NbH3Cp2 adsorbed on Si-terminated NbSi2(10-12) precovered with 4.9 I per nm², surface cell area 2.05 nm² by rev-vdW-DF2 (remark: the surface itself rearranges) -> minimum bond length from adsorbed-species hydrogen to surface silicon 1.73 Å, longest Nb-C bond length in the adsorbate 2.41 Å, longest C-C bond length in the adsorbate 1.43 Å, longest Nb-H bond length in the adsorbate 1.95 Å
atomic H adsorbed on bare NiSi(010), in the setting Pnma, whose b is the shortest axis, areal density of adsorbates: 0.89 nm⁻² by rev-vdW-DF2 (remark: may include a relaxation of the slab itself; the thin slab distorts; the surface is metastable, as it has a lower form) -> min. d(H–Si), adsorbate H to surface Si 1.51 Å